Calculated properties

trigonal magnesium tin telluride MgSn2Te3 in P-3m1 / rev-vdW-DF2 / calculated band gap 0.00 eV
trigonal rubidium magnesium indium bromide RbMgInBr6 in P312 / DFT-HSE06 / calculated smallest direct gap 4.043 eV / shear modulus (Hill average) 6.24 GPa / Young's modulus (Hill average) 16.27 GPa / elastic constant C11 31.57 GPa / elastic constant C12 13.50 GPa / elastic constant C13 8.54 GPa
tetragonal Sr2Au2SSeF2 in P4mm / DFT-PBEsol / volume 18.6 Å³ per atom
cubic zirconium ruthenium silicide ZrRu2Si in Fm-3m, -3% [001] uniaxial strain / mBJ / calculated band gap 0.00 eV
hexagonal cadmium manganese sulfide Cd2MnS3 in P63mc, ε_biax = +3% in the (11-20) plane / DFT-HSE06 (remark: not the ground state) / volume 25.3 Å³ per atom
monoclinic gold silver indium antimonide Au2Ag8InSb in C2/m / TM / volume 17.7 Å³ per atom
tetragonal hafnium titanium niobium nitride HfTiNbN3 in I4mm, P = 4.5 GPa / PBEsol+DMFT / calculated band gap 0.00 eV
rhombohedral Sr2BiSbO6 in R-3 / DFT-PBEsol / bulk modulus 125 GPa
rhombohedral RbB2NbO6 in R-3, keeping the KB2NbO6 lattice / r2SCAN+D3(BJ)-ATM / static dielectric constant 10.4
In3Al2P5 in Imm2 / PET-MAD-S 1.6+D3(BJ) (machine-learned potential) / elastic Debye temperature 351.5 K
rhombohedral molybdenum disulfide in R-3m / DFT-HSE06 / density of states within about 0.2 eV of the Fermi level 0.361 states/eV per atom / mean Fermi velocity 4.532 10⁵ m/s
γ′-Ni3Al in Pm-3m, +2% uniaxial strain along [001], other dimensions held / DFT-HSE06 / lowest optical phonon at the zone centre (negative if imaginary) 205.4 cm⁻¹
tetragonal cesium actinium fluoride CsAcF4 in P4/mmm, [001] axis strained by +3%, remaining dimensions unchanged / HSEsol / calculated band gap 7.76 eV
rhombohedral iron aluminum hydride FeAlH6 in R-3 / PET-OMat-S (machine-learned potential) / bulk modulus 37 GPa
tetragonal TaVSn2 intermetallic in I4mm / RPA@r2SCAN / energy of mixing from VSn and TaSn in the I4/mmm structure 15.55 meV/atom
monoclinic GeSi3 in Cc, -3% [100] uniaxial strain / DFT-PBEsol / density of states within about 0.2 eV of the Fermi level 0.156 states/eV per atom / energy relative to the unstrained cell 7.862 meV/atom / uniaxial stress, positive in tension -4.523 GPa
orthorhombic platinum digermanide in Pnnm, keeping the PtSi2 lattice / DFT-r2SCAN / mean distance to the nearest neighbour 2.407 Å / mean distance from the Ge site to its 6 nearest neighbours 2.573 Å
Ta2HfW3 in Cmmm, on the lattice of Ta2NbW3 / DFT-HSE06 / density of states within about 0.2 eV of the Fermi level 0.765 states/eV per atom
tetragonal Ti2NbIr intermetallic in P42/mmc / MS-PBEl (remark: doubtful: it includes the strain energy of another functional's geometry) / formation energy -0.57 eV per atom
Zr3Ga in Pm-3n / DFT-HSE06 / formation energy -0.30 eV per atom
L12 Pt3In in Pm-3m, +3.6% uniaxial strain along [001] / DFT-r2SCAN (remark: doubtful) / energy relative to the unstrained cell 10.51 meV/atom
alpha′-Ag3In in Pm-3m / DFT-r2SCAN (remark: without LO-TO splitting) / highest zone-center phonon 147 cm⁻¹
tetragonal HfIr5Al4 intermetallic in P4/mmm / DFT-PBEsol / lowest optical phonon at the zone centre (negative if imaginary) 55.41 cm⁻¹ / resistivity from phonons at 300 K (in the basal plane) 5.150 μΩ cm / resistivity from phonons at 300 K (along c) 7.812 μΩ cm / electron-phonon coupling constant λ 0.230 / electrons' mean free path at 300 K 40.25 nm
orthorhombic GaAl2PBi2 in Imm2 / PET-MAD-S 1.6 (machine-learned potential) / bulk modulus 51 GPa